{"compound": "ordered AlSb0.25P0.75", "space_group": "P-43m", "method": "r2SCAN+D4", "remark": "doubtful: it includes the strain energy of another functional's geometry", "ΔE_mix vs. F-43m AlP and F-43m AlSb [meV per atom]": 64.40}